Hf$_2$Zr$_3$Sb$_3$ (P6$_3$/mcm, no. 193), neutral Zr antisite on the Hf site, supercell of 32 atoms; MS-PBEl; density of states within about 0.4 eV of the Fermi energy 0.820 states/eV per atom
SrAg$_4$Ge$_2$ (P2/m, no. 10), neutral O in an interstitial position, supercell of 28 atoms; DFT (PBEsol); density of states within about 0.4 eV of the Fermi energy 0.332 states/eV per atom
L12 Pt$_3$Ag, Ca at the Ag position, site fraction 1/8; DFT (r2SCAN); density of states within about 0.4 eV of the Fermi energy 0.798 states/eV per atom
Ru$_3$Rh (P6$_3$/mmc, no. 194), Cu at the Ru position, site fraction 1/18; vdW-DF2; density of states within about 0.4 eV of the Fermi energy 0.982 states/eV per atom
ZnGa$_3$Al$_{12}$ (P4/mmm, no. 123), In at the Al position (site 3 of 5), site fraction 1/24; mBEEF; density of states within about 0.4 eV of the Fermi energy 0.360 states/eV per atom
WCrB (Pnma, no. 62), neutral W vacancy, supercell of 24 atoms; DFT (PBEsol); density of states within about 0.4 eV of the Fermi energy 0.578 states/eV per atom
Ag$_4$Cu$_5$ (P3m1, no. 156), Au at the Ag position (site 3 of 4), x_Au = 25%; vdW-DF2; density of states within about 0.4 eV of the Fermi energy 0.305 states/eV per atom
Sr$_2$NiGe$_2$ (C2/m, no. 12), neutral Sr vacancy (8-fold site), supercell of 30 atoms; SOGGA11; density of states within about 0.4 eV of the Fermi energy 0.646 states/eV per atom